When hexagonal CoCu$_{7}$ [P$\bar{6}$m2, hexagonal] (fixed Cu$_{7}$Ag cell) is calculated with OFR2, the magnetic moment is 0.18 μ_B/atom.
We ran r2SCAN on trigonal PbFe$_{2}$F$_{6}$ [P$\bar{3}$1m, trigonal] and found that its DOS within ~0.2 eV of E$_{F}$ is 0.894 states/eV per atom, its near-E$_{F}$ spin polarization is -100 % and its maximum atom-resolved spin moment is 3.717 μB.
When tetragonal Co$_{4}$NiSi$_{5}$ [P4/m, tetragonal] is calculated with HSE06, the DOS within ~0.2 eV of E$_{F}$ is 0.169 states/eV per atom, the near-E$_{F}$ spin polarization is -21.38 % and the maximum atom-resolved spin moment is 0.795 μB.
When hexagonal InLiO$_{2}$ [P6$_{3}$/mmc, hexagonal] (fixed YLiO$_{2}$ cell) is calculated with PBEsol, the calculated E$_{g}$ (direct) is 1.625 eV.